Calculated properties

According to r²SCAN+rVV10, Ba₂Cd₃In in Cm has an ωp,mid/ωp,max (principal values) of 0.94, a fraction of incident solar radiation absorbed by a flat surface of 42 %, a visible light transmittance of a film 200 nm thick of 0.00 %, a −Re(ε)/Im(ε) at a wavelength of 555 nm of 0.44, a power reflection coefficient at 555 nm of 55 % and a difference in reflectivity between polarization directions at a wavelength of 555 nm of 15 points.
According to r2SCAN, Fe₄AlSi₃ in R3 has an ωp,mid/ωp,max (principal values) of 1, a fraction of incident solar radiation absorbed by a flat surface of 51 %, a visible light transmittance of a film 10 nm thick of 25 %, a −Re(ε)/Im(ε) at a wavelength of 633 nm of 0.00, a power reflection coefficient at 633 nm of 45 % and a difference in reflectivity between polarization directions at a wavelength of 633 nm of 3 points.
At the r2SCAN level, PrRuAl₄ in Pmma shows an ωp,mid/ωp,max (principal values) of 0.80, a fraction of incident solar radiation absorbed by a flat surface of 47 %, a visible light transmittance of a film 10 nm thick of 26 %, a −Re(ε)/Im(ε) at a wavelength of 300 nm of 0.0334, a power reflection coefficient at 300 nm of 49 % and a difference in reflectivity between polarization directions at a wavelength of 300 nm of 4 points.
At the r²SCAN+rVV10 level, Nb₄SiTe₄ in Pbam (remark: only rough, in a semimetal) shows an ωp,mid/ωp,max (principal values) of 0.35.
At the r2SCAN level, InSn₃ in I4/mmm shows an ωp,mid/ωp,max (principal values) of 1, a fraction of incident solar radiation absorbed by a flat surface of 13 %, a visible light transmittance of a film 10 nm thick of 9 %, a −Re(ε)/Im(ε) at a wavelength of 633 nm of 1.02, a power reflection coefficient at 633 nm of 81 % and a difference in reflectivity between polarization directions at a wavelength of 633 nm of 7 points.
At the r2SCAN level, V2SnC MAX phase in P63/mmc shows an ωp,mid/ωp,max (principal values) of 1, a fraction of incident solar radiation absorbed by a flat surface of 43 %, a visible light transmittance of a film 200 nm thick of 0.00 %, a −Re(ε)/Im(ε) at a wavelength of 555 nm of 0.00, a power reflection coefficient at 555 nm of 44 % and a difference in reflectivity between polarization directions at a wavelength of 555 nm of 5 points.
According to r²SCAN+D4, TiTeS in P2₁/m has an ωp,mid/ωp,max (principal values) of 0.82 and a fraction of incident solar radiation absorbed by a flat surface of 58 %.
According to r2SCAN, Mn2Fe3Si in I41/amd has an ωp,mid/ωp,max (principal values) of 1, a fraction of incident solar radiation absorbed by a flat surface of 39 %, a visible light transmittance of a film 200 nm thick of 0.00 %, a −Re(ε)/Im(ε) at a wavelength of 555 nm of 0.21, a power reflection coefficient at 555 nm of 61 % and a difference in reflectivity between polarization directions at a wavelength of 555 nm of 5 points.
According to r2SCAN, Mn3Al5 in P4/mmm has an ωp,mid/ωp,max (principal values) of 1, a fraction of incident solar radiation absorbed by a flat surface of 36 %, a visible light transmittance of a film 10 nm thick of 17 %, a −Re(ε)/Im(ε) at a wavelength of 300 nm of 0.36, a power reflection coefficient at 300 nm of 52 % and a difference in reflectivity between polarization directions at a wavelength of 300 nm of 8 points.
At the r2SCAN level, Ca₄RhAu in C2/c shows an ωp,mid/ωp,max (principal values) of 0.82, a fraction of incident solar radiation absorbed by a flat surface of 39 %, a visible light transmittance of a film 10 nm thick of 42 %, a −Re(ε)/Im(ε) at a wavelength of 633 nm of 0.64, a power reflection coefficient at 633 nm of 60 % and a difference in reflectivity between polarization directions at a wavelength of 633 nm of 9 points.
According to r2SCAN, SrBiMn₂O₆ in I4mm has an ωp,mid/ωp,max (principal values) of 0.92, a fraction of incident solar radiation absorbed by a flat surface of 72 %, a visible light transmittance of a film 200 nm thick of 11 %, a −Re(ε)/Im(ε) at a wavelength of 555 nm of 0.00, a power reflection coefficient at 555 nm of 9 % and a difference in reflectivity between polarization directions at a wavelength of 555 nm of 4 points.
At the r2SCAN level, LiSr₃Tl in Cmcm shows an ωp,mid/ωp,max (principal values) of 0.90, a fraction of incident solar radiation absorbed by a flat surface of 42 %, a visible light transmittance of a film 200 nm thick of 0.00 %, a −Re(ε)/Im(ε) at a wavelength of 555 nm of 0.36, a power reflection coefficient at 555 nm of 46 % and a difference in reflectivity between polarization directions at a wavelength of 555 nm of 8 points.
According to r2SCAN, Zr₄AlC₃ in P6₃/mmc has an ωp,mid/ωp,max (principal values) of 1, a fraction of incident solar radiation absorbed by a flat surface of 50 %, a visible light transmittance of a film 10 nm thick of 28 %, a −Re(ε)/Im(ε) at a wavelength of 633 nm of 0.00, a power reflection coefficient at 633 nm of 50 % and a difference in reflectivity between polarization directions at a wavelength of 633 nm of 4 points.
At the r2SCAN level, Pd4Te in Fdd2 shows an ωp,mid/ωp,max (principal values) of 0.77, a fraction of incident solar radiation absorbed by a flat surface of 39 %, a visible light transmittance of a film 10 nm thick of 24 %, a −Re(ε)/Im(ε) at a wavelength of 800 nm of 0.202, a power reflection coefficient at 800 nm of 60 % and a difference in reflectivity between polarization directions at a wavelength of 800 nm of 10 points.
According to r2SCAN, Zr₂Ti₂N₃ in C2/m has an ωp,mid/ωp,max (principal values) of 0.91, a fraction of incident solar radiation absorbed by a flat surface of 43 %, a visible light transmittance of a film 200 nm thick of 0.00 %, a −Re(ε)/Im(ε) at a wavelength of 555 nm of 0.00, a power reflection coefficient at 555 nm of 53 % and a difference in reflectivity between polarization directions at a wavelength of 555 nm of 3 points.
At the r2SCAN level, HfCu in Cmcm shows an ωp,mid/ωp,max (principal values) of 0.98, a fraction of incident solar radiation absorbed by a flat surface of 40 %, a −Re(ε)/Im(ε) at a wavelength of 1064 nm of 0.26, a power reflection coefficient at 1064 nm of 65 % and a difference in reflectivity between polarization directions at a wavelength of 1064 nm of 6 points.
According to r2SCAN, L10 MnAl has an ωp,mid/ωp,max (principal values) of 0.61, a fraction of incident solar radiation absorbed by a flat surface of 44 %, a visible light transmittance of a film 10 nm thick of 28 %, a −Re(ε)/Im(ε) at a wavelength of 300 nm of 0.15, a power reflection coefficient at 300 nm of 42 % and a difference in reflectivity between polarization directions at a wavelength of 300 nm of 21 points.
According to r2SCAN, Sc₅TaC₄ in C2/m has an ωp,mid/ωp,max (principal values) of 0.90, a fraction of incident solar radiation absorbed by a flat surface of 53 %, a visible light transmittance of a film 10 nm thick of 38 %, a −Re(ε)/Im(ε) at a wavelength of 633 nm of 0.08, a power reflection coefficient at 633 nm of 50 % and a difference in reflectivity between polarization directions at a wavelength of 633 nm of 6 points.
At the r2SCAN level, HfTaB₂ in Amm2 shows an ωp,mid/ωp,max (principal values) of 0.57, a fraction of incident solar radiation absorbed by a flat surface of 48 %, a visible light transmittance of a film 200 nm thick of 0.00 %, a −Re(ε)/Im(ε) at a wavelength of 555 nm of 0.00, a power reflection coefficient at 555 nm of 49 % and a difference in reflectivity between polarization directions at a wavelength of 555 nm of 4 points.
According to r²SCAN+rVV10, ZnSnBi₂ in I4̄2d (remark: only rough, in a semimetal) has an ωp,mid/ωp,max (principal values) of 1.
According to r2SCAN, Fe₁₃Co₃ in P4/mmm has an ωp,mid/ωp,max (principal values) of 0.98, a fraction of incident solar radiation absorbed by a flat surface of 39 %, a visible light transmittance of a film 10 nm thick of 24 %, a −Re(ε)/Im(ε) at a wavelength of 633 nm of 0.05, a power reflection coefficient at 633 nm of 54 % and a difference in reflectivity between polarization directions at a wavelength of 633 nm of 1 points.
At the r2SCAN level, FePd₅ in Cmmm shows an ωp,mid/ωp,max (principal values) of 0.92, a fraction of incident solar radiation absorbed by a flat surface of 28 %, a visible light transmittance of a film 200 nm thick of 0.00 %, a −Re(ε)/Im(ε) at a wavelength of 555 nm of 0.67, a power reflection coefficient at 555 nm of 69 % and a difference in reflectivity between polarization directions at a wavelength of 555 nm of 3 points.
At the r²SCAN+rVV10 level, HfTi₃N in Pmn2₁ shows an ωp,mid/ωp,max (principal values) of 0.83, a fraction of incident solar radiation absorbed by a flat surface of 45 %, a visible light transmittance of a film 10 nm thick of 23 %, a −Re(ε)/Im(ε) at a wavelength of 1550 nm of 0.00, a power reflection coefficient at 1550 nm of 61 % and a difference in reflectivity between polarization directions at a wavelength of 1550 nm of 7 points.
At the r²SCAN+rVV10 level, MAX-phase Ti₂GaN shows an ωp,mid/ωp,max (principal values) of 1, a fraction of incident solar radiation absorbed by a flat surface of 45 %, a visible light transmittance of a film 10 nm thick of 19 %, a −Re(ε)/Im(ε) at a wavelength of 633 nm of 0.00, a power reflection coefficient at 633 nm of 50 % and a difference in reflectivity between polarization directions at a wavelength of 633 nm of 6 points.